* amorphous In-Ga-Zn oxide (In:Ga:Zn = 1:3:2), O atom (bonded to 1 In and 3 Zn; 3.73 Å from the defect) at an O vacancy holding two H (charge +2; as one H on metal and a hydroxyl; the missing O was bonded to 2 Ga and 1 Zn; nearest metals Ga at 1.7 Å, Zn at 1.9 Å, Ga at 2.5 Å, Ga at 3.1 Å and In at 3.5 Å): r²SCAN (remark: not checked against measurements; a learned potential made the glass; without the cell's charged background, about 0.2 eV higher per unit of positive charge; with the core hole its sign may differ) initial-state O 1s binding-energy shift (relative to its element's mean in the defect-free film) 0.18 eV, initial-state O 1s binding-energy shift (relative to the same atom without the defect) 0.44 eV
* NaTl (Cmcm), r2SCAN structure, axes c < b < a: PBEsol + Boltzmann transport with a constant relaxation time (remark: the same calculation in r2SCAN missed its lab check on Hall coefficients for a constant mean free path; a component's sign depends on the scattering that is assumed; so anisotropic that a polycrystal's value can lie far from the mean) ordinary weak-field Hall coefficient at 295 K (negative if electron-like) (field along a) -1.15 ×10⁻¹⁰ m³/C, ordinary weak-field Hall coefficient at 295 K (negative if electron-like) (field along b) -4.89 ×10⁻¹⁰ m³/C, ordinary weak-field Hall coefficient at 295 K (negative if electron-like) (field along c) -0.551 ×10⁻¹⁰ m³/C, ordinary weak-field Hall coefficient at 295 K (negative if electron-like) (averaged over directions) -2.20 ×10⁻¹⁰ m³/C
* the reaction SiI2CH3* → CH3* + SiI2* on Si-terminated tetragonal WSi2(112): optB88-vdW//rev-vdW-DF2 (remark: the same calculation in rev-vdW-DF2 missed its lab check; only an estimate, as no saddle converged) activation barrier from the adsorbed reactant 1.11 eV
* wurtzite-type CoO(0001) surface with a bridging OH coverage of 5.7 nm⁻² (model of the native oxide of Co), reaction Ru(tmm)(CO)3 → C7H5O3Ru* + H* (by C-H scission, and then H2O leaves to the gas; Ru(tmm)(CO)3 = tricarbonyl(trimethylenemethane)ruthenium) at a full inhibitor layer of acetylacetone (enol) (bound by Hacac + OH* → C5H7O2* + H2O; 2.8 per nm²), less one molecule per cell,, lateral cell area: 1.40 nm²: optB88-vdW//r²SCAN+rVV10 (remark: not checked against measurements; an unconfirmed saddle; other bonds change too; this method nearly closes the oxide's gap) transition-state energy (relative to the separated reactants) -0.05 eV, activation barrier (from the adsorbed state) 0.74 eV, shift of the transition-state energy by the inhibitor (inhibited less uninhibited surface, each at its best site) -0.25 eV
* decomposition of chemisorbed or physisorbed CHNH₂ to surface-bound CHNH and H on Ni/Si-terminated NiSi(111): harmonic transition-state theory on rev-vdW-DF2 (remark: this method missed its lab check on barriers) log10 of the forward rate constant in s⁻¹ (200 °C) 4.6, log10 of the forward rate constant in s⁻¹ (300 °C) 6.1, log10 of the forward rate constant in s⁻¹ (400 °C) 7.2, log10 of the backward rate constant in s⁻¹ (300 °C, per site at unit coverages) 2.1
* first intermediate in the aqueous cleavage of the Si-N bond of Si(NHSiH3)2(NH2)-NH2 (a cluster model of silicon nitride) by acid hydrolysis with H3O⁺, 3 further explicit waters, etchant at 1 mol/L, associative path; at this point: adduct: ωB97M-V/SMD//B3LYP-D4 Si-N Wiberg bond order (bond to the leaving group) 0.79, intrinsic atomic orbital charge on the central Si 1.72 e, intrinsic atomic orbital charge on the leaving N -1.00 e, Si-O Wiberg bond order (new bond) 0.39
* isolated neutral Zn–Tc diatomic system, lowest electronic state found, relative to the separated-atom limit: scalar-relativistic CCSD(T) (remark: not checked against measurements) interaction energy (1.3 Å apart) 36.61 eV, interaction energy (1.4 Å apart) 24.34 eV, interaction energy (1.5 Å apart) 16.01 eV, interaction energy (1.6 Å apart) 10.39 eV, interaction energy (1.8 Å apart) 4.313 eV, interaction energy (2 Å apart) 1.840 eV
* the gas-phase reaction HfCl3(NHiPr) → HfHCl3 + HN=CMe2: PBE0-D3(BJ) (remark: not checked against measurements) reaction enthalpy at 298 K 219.2 kJ/mol, reaction entropy at 298 K and 1 bar 174 J/(mol K)
* product complex of the gas-phase abstraction TaH3Cp2 + OH → TaH2Cp2 + H2O, total electron spin 1/2: r²SCAN-D4//ωB97X-D3(BJ) (remark: not checked against measurements; strong spin-orbit coupling is left out) enthalpy at 298 K relative to the separated reactants -242.9 kJ/mol
* gas-phase dissociative ionization e⁻ + GaCl(NMe3) → GaCl + NMe3⁺ + 2 e⁻: CCSD(T)//ωB97X-D3(BJ) (remark: not checked against measurements) thermochemical threshold energy at 0 K 8.42 eV
* reaction Ru(Me-amd)(CO)2* → Ru(CO)2* + Me-amd* on Ru(0001), Me-amd: N,N'-dimethylacetamidinate: RPBE//rev-vdW-DF2 (remark: DFT didn't follow the whole path) activation barrier from the adsorbed reactant 0.83 eV
* amorphous InGaZnO4 of low density (5.53 g/cm³), O atom (bonded to 1 In, 1 Ga and 2 Zn; 3.47 Å from the defect) at interstitial H (charge +1; as a hydroxyl; nearest metals Zn at 2.4 Å, Zn at 2.5 Å, Zn at 2.7 Å, In at 3.1 Å and Ga at 3.4 Å): r²SCAN (remark: such values missed their lab check; a learned potential made the glass; includes a lasting rearrangement of the glass) quadrupole coupling C_Q of ¹⁷O -3.33 MHz, field-gradient asymmetry η 0.64